First-principles data

Co3Pd intermetallic, slab cut parallel to the (0001) plane, roughly 8 Å in thickness, outermost Pd sites occupied by Cu
functional: PBEsol+SOC
net magnetic moment μ: 1.36 μB/atom

Al4CN2O (I-42m), N_C^× defect, 40-atom simulation cell
functional: AM05
remark: doubtful
net magnetic moment of the simulation cell (spin only): 0.397 μB
maximum local spin moment: 0.003 μB

Ca8Pd5AuZn2 (Fmm2)
functional: r2SCAN meta-GGA
electronic DOS in a window of about ±0.4 eV centered on the Fermi energy: 0.418 states/eV per atom
ΔH_mix relative to Ca4Au3Zn (Pmm2) and Ca4Pd3Zn (Pmm2): -11.18 meV/atom

PdAgZn2 intermetallic (P4/mmm)
functional: PET-MAD-S 1.6 (machine-learned potential)
K0: 99 GPa

Ta5Ru6Pt intermetallic (Immm), (001)-oriented surface, film thickness 12.7 Å
functional: HSE12s
electronic DOS in a window of about ±0.2 eV centered on the Fermi energy: 0.485 states/eV per atom

Ag2In2S3O (Pm)
functional: r2SCAN meta-GGA
K0: 51 GPa

barium calcium zinc arsenide BaCaZnAs2 (Cmc2_1), (110)-oriented surface, film thickness 8.4 Å
functional: HSE06 hybrid DFT
EA: 1.66 eV

AlInGa6Te4Se4 (P1)
functional: rev-vdW-DF2
E_form: -0.41 eV per atom

Mo2S2SeTe (C2/m)
functional: MACE-MPA-0+D3(BJ) (machine-learned potential)
E_form: -0.70 eV per atom

PbO2 (Pnma)
functional: r2SCAN meta-GGA
electronic DOS in a window of about ±0.4 eV centered on the Fermi energy: 0.554 states/eV per atom

TaPd intermetallic (P4/mmm)
functional: DFT-LDA
remark: doubtful: it includes the strain energy of another functional's geometry
E_form: -0.32 eV per atom

Mg8Au3Sn2 intermetallic (Cmmm), (110)-oriented surface, film thickness 7.6 Å
functional: HSE06 hybrid DFT
remark: doubtful: it includes the strain energy of another functional's geometry
surface energy γ: 0.63 J/m²

Au6CuIn2 intermetallic (P4_2/mnm), (001)-oriented surface, film thickness 4.0 Å
functional: PET-OMat-S (machine-learned potential)
surface energy γ: 0.70 J/m²

CoAuAgSn2 (P3m1), (11-20) surface, 8.7 Å film
functional: r2SCAN meta-GGA
remark: doubtful: the cells may differ in a second way, such as a distortion that only some of them made, so their differences needn't come from the stated change
surface energy γ: 0.48 J/m²

SnSeTe (Pnma), (110)-oriented surface, film thickness 7.8 Å
functional: PBEsol+D3
electronic DOS in a window of about ±0.2 eV centered on the Fermi energy: 0.392 states/eV per atom

calcium copper germanide CaCu2Ge (P6_3/mmc)
functional: r2SCAN meta-GGA
electronic DOS in a window of about ±0.4 eV centered on the Fermi energy: 0.324 states/eV per atom

Hf2TaNbCr2N6 (C2)
functional: HSE06 hybrid DFT
remark: doubtful
ΔH_mix relative to HfNbCrN3 (C2/m) and HfTaCrN3 (C2/m): -7.647 meV/atom

Zr3TiSe2Te6 (P2/m)
functional: DFT-LDA
electronic DOS in a window of about ±0.4 eV centered on the Fermi energy: 0.380 states/eV per atom

zirconium niobium carbide ZrNb3C3 (R3m), (11-20)-oriented surface, film thickness 6.3 Å
functional: GGA-PBEsol
surface energy γ: 3.15 J/m²

CrSCl (Pmmn), neutral Cu interstitial, 24-atom cell
functional: HSE06 hybrid DFT
computed max. energy gap near EF: 1.108 eV
computed HOMO-LUMO energy gap ΔEHL: 0.000 eV
net magnetic moment of the simulation cell (spin only): 25 μB
maximum local spin moment: 3.249 μB

Mn5FeCo6 intermetallic (Cmmm)
functional: HISS
net magnetic moment μ: 2.55 μB/atom

Mg2Ag4SnGeSe8 (C2)
functional: r2SCAN meta-GGA
E_form: -0.57 eV per atom

ordered ZnS0.125Te0.875 (R3m), V_Zn^× defect (site 5 of 8), 48-atom simulation cell
functional: r2SCAN meta-GGA
average outward breathing displacement of the defect's nearest neighbours: -0.162 angstrom
max. displacement of host atoms: 0.167 angstrom

Ru5Co3 intermetallic (P3m1), Mo_Ru defect (site 4 of 5), 20% Mo-doped
functional: PBEsol+DMFT
largest local d moment surviving at long times in the paramagnet: 0.686 μB
instantaneous d-shell moment (maximum over sites): 1.756 μB

MgCd2HgTe4, (11-20) film, about 9 Å thick
functional: r2SCAN meta-GGA
computed minimum direct band gap: 1.742 eV

indium gallium aluminum phosphide In6GaAlP8 (R3m), Li_i^× defect, 48-atom simulation cell
functional: r²SCAN+rVV10
computed HOMO-LUMO energy gap ΔEHL: 0.000 eV

ReAl12 (Im-3)
functional: HSE12s
computed energy band gap: 0.00 eV

MgTi intermetallic (P4/nmm), (101)-oriented surface, film thickness 13.7 Å
functional: SCAN+rVV10
work function: 3.68 eV

HfPd3Te7Se (P3m1), P_Te defect (site 2 of 7), 1 out of 21
functional: r²SCAN+rVV10
electronic DOS in a window of about ±0.4 eV centered on the Fermi energy: 0.413 states/eV per atom

Ti2PtCuAl2 intermetallic (P-6m2), (11-20)-oriented surface, film thickness 8.7 Å
functional: HSE06 hybrid DFT
work function: 4.74 eV

Ge5Si9C2 (Pm), neutral C vacancy (next to 4 Si), 32-atom cell, from the pure elements
functional: rev-vdW-DF2
remark: doubtful: it includes the strain energy of another functional's geometry
E_form: 0.79 eV

SbSe2 (C2/m), sheet, 1 layer
functional: HSE06+D3
average distance from each atom to its closest neighbor: 2.489 angstrom
thickness between the outermost atoms: 3.167 angstrom
unit-cell edge length a: 4.061 angstrom
lattice constant b: 15.65 angstrom